compound, space group, system, method, result
Al3P2As, P3m1, "+1.5% [0001] uniaxial strain, lateral dimensions fixed", MS2, "energy relative to the unstrained cell 2.542 meV/atom; uniaxial stress, positive in tension 2.535 GPa"
Li3Co4O4F3, I4/mmm, +2% biaxial strain parallel to (001), GGA-PBE, volume 9.4 Å³ per atom